interstitial O near the interface of amorphous SiO2 on amorphous InGaZnO4 (3.2 Å into the amorphous InGaZnO4 from interface 2, bonded to 2 In + 1 O at charge +1, bonded to 3 In + 1 Zn at charge -2) was studied in HSE06 hybrid DFT (remark: one site in one model; this method missed its lab check), where its one third of the trace of the 17O hyperfine tensor A, atom with the most spin, charge state -1 equals -49.1 MHz.